r2SCAN meta-GGA gives Y₄Sb₃Te in Pmm2 a cell volume per atom of 30.6 Å3/atom.
AM05 predicts that YMgNaI₆ in P312 (using the NaMgBiI₆ cell parameters) has a m_h* (harmonic average over directions) of 0.954 m0.
HSE06 hybrid DFT gives HfSi₂ in P6₂22 a DOS within ~0.2 eV of E_F of 0.277 states/eV per atom.
DFT-LDA predicts that Ta2Co6B in Fm-3m (spins ferromagnetic) (remark: doubtful: differences from other cells or methods may come from unequal k-meshes, smearings or other settings) has a largest local magnetic moment (spin contribution) of 0.000 Bohr magnetons.
EAM (force field) predicts that Cu₄AgCo₃ in Cm (under +1.12% shear between [100] and [010]) has an energy relative to the unstrained structure of 0.152 meV per atom and a shear stress component of 0.349 GPa.
AM05 predicts that Ca2CN2H2 in P-3m1 has a bulk modulus K of 57 GPa.
GGA-PBEsol gives Ni₂Pd₂CoMn in P2/m (under uniaxial strain of +1.5% in the [010] direction) a maximum distance from Ni to its first-shell neighbors of 2.931 Å and a mean transverse normal strain of -0.520 %.
HSE12s predicts that Cu₂Rh₆Ca₃Ba in R3m (-3.6% [0001] uniaxial strain, lateral dimensions fixed) has a calculated E_g of 0.00 eV.
HSE06 hybrid DFT predicts that LiCu₂Sc₃ in P4/mmm (using the Sc₃Cu₂Zn cell parameters) has a calculated E_g of 0.00 eV.
r2SCAN meta-GGA predicts that AlAgNiTi in F-43m has a cell volume per atom of 14.3 Å3/atom.
GGA-PBEsol predicts that tetragonal LuLiF₄ has a calculated minimum vertical band gap of 7.202 eV. In the lab, LuLiF4 (I41/a) shows a band gap of 10.4 eV (scheelite, single crystal).
optB88-vdW predicts that InCuSe₂ in Ima2 (ordered, space group Ima2) (remark: doubtful: it includes the strain energy of another functional's geometry) has a total energy with respect to the P-4m2-ordered phase of 24.98 meV per atom.
r2SCAN meta-GGA gives CuRh₂Zr in I4/mmm a ρ_calc of 9.939 g/cm³, a mean NN distance of 2.695 Å, a lattice parameter along the a axis of 4.401 Å, a lattice parameter c of 6.222 Å and a mean distance between the rhodium site and the 12 closest atoms of 2.833 Å.
HSE06 hybrid DFT predicts that Ca₂TeF₂ in P-3m1 has an effective mass of electrons of 0.53 m0.
vdW-DF-cx gives Mo₃S₂Te₄ in P3m1 (under 1.5 GPa) a cell volume per atom of 22.6 Å3/atom.
r2SCAN meta-GGA predicts that V6GaPt in Pm-3 has a ρ_calc of 8.711 g/cm³, a mean NN distance of 2.446 Å, a lattice parameter along the a axis of 4.773 Å and a mean distance between the platinum site and the 12 closest atoms of 2.665 Å.
MS2 gives InSeCl in P3m1 an effective mass of electrons of 0.27 m0.
GGA-PBEsol predicts that Si₄Ge₃Sn in Pmm2 ((010)-plane biaxial strain: +3%) has a cell volume per atom of 23.8 Å3/atom.
PET-OMat-S (machine-learned potential) predicts that Bi₂SnHf₆ in P-62m has an E_f of -0.11 eV per atom.
r2SCAN meta-GGA gives TaScPb₂O₆ in Pmm2 a cell volume per atom of 13.8 Å3/atom.
r²SCAN+D3(BJ) gives C7H4Cl2O in P21 (at 4 GPa) (remark: doubtful: two programs disagree under rVV10) a calculated E_g of 2.65 eV.
PET-OMat-S (machine-learned potential) predicts that Mn₅Si₂ in C2/m has a Debye temperature from elastic wave velocities of 574.0 K.
GGA-PBEsol gives Pt₂Co₉Fe in P3m1 (biaxially strained by +3% in the (11-20) plane, cell otherwise fixed) a net magnetization of 1.57 μB per atom.
HSE06 hybrid DFT gives CrSrO₂ in P4/mmm (remark: not the ground state) a largest local magnetic moment (spin contribution) of 3.448 Bohr magnetons.
GGA-PBEsol predicts that YFeGa in P4/nmm (+2% biaxial strain in the (110) plane) has a reflectivity at 589 nm of 48.63 %, a refractive index at 589 nm of 2.584, a refractive index at 193 nm of 1.591 and an absorption index k at 193 nm of 1.890.
r2SCAN meta-GGA predicts that Lu4SnSiS2 in I-4m2 has a cell volume per atom of 22.8 Å3/atom.
PET-MAD-S 1.6 (machine-learned potential) gives PbCdSSe in R-3m an isotropic shear modulus μ (Hill approximation) of 25.81 GPa, a VRH-averaged elastic modulus E of 67.89 GPa, a single-crystal elastic constant C11 of 90.22 GPa, a single-crystal elastic constant C12 of 46.27 GPa, a single-crystal elastic constant C13 of 45.76 GPa and a single-crystal elastic constant C33 of 94.40 GPa.
BLYP gives Sn₄In₂CuAu in P3m1 (remark: doubtful) a DOS within ~0.2 eV of E_F of 0.387 states/eV per atom.
MACE-MPA-0 (machine-learned potential) gives GaAu₅P in P4/mmm an E_f of 0.05 eV per atom.
MEAM (force field) predicts that Mn5Fe in Cm (+0.8% biaxial strain in the (100) plane) has a cell volume per atom of 12.4 Å3/atom.
rSCAN predicts that AgCa₂LiCl₆ in R3 ((0001)-plane biaxial strain: +2%) has a calculated minimum vertical band gap of 4.213 eV.
GW (G0W0@r²SCAN) predicts that orthorhombic Bi₂Se₃ in Pnma has a calculated E_g of 1.46 eV. Measurements on Bi2Se3 (tetradymite, R-3m) find a band gap of 0.27 eV (298 K).